Computed values

MS0 predicts that the (110) surface of Fr4HfTe4 [I-42m, No. 121] (5.5 Å thick film) has an electron affinity of 1.68 eV.

WC predicts that the (010) surface of CsCNSe [Pnma, No. 62] (9.5 Å thick film) has an electron affinity of 1.02 eV.

r²SCAN+D3(BJ)-ATM predicts that the (10-10) surface of GaAl2P3 [P31m, No. 157] (17.3 Å thick film) has an electron affinity of 3.78 eV.

DFT-PBEsol gives the (100) surface of Ag2GaBS4 [I-4] (11.0 Å film) an electron affinity of 4.81 eV.

DFT (r2SCAN) gives a sheet of BiSbTe2Se an electron affinity of 4.61 eV.

hybrid DFT (HSE06) gives the (100) surface of ordered Mg0.4Cd0.6S0.2Te0.8 [Imm2, No. 44] (4.5 Å thick film) an electron affinity of 3.04 eV.

HISS predicts that the (100) surface of TlHBr2 [I4/mcm] (3.7 Å film) has an electron affinity of 3.00 eV.

DFT-PBEsol predicts that the (11-20) surface of ordered Mg0.25Cd0.75S0.25Te0.75 [R3m, No. 160] (4.5 Å thick film) has an electron affinity of 3.45 eV.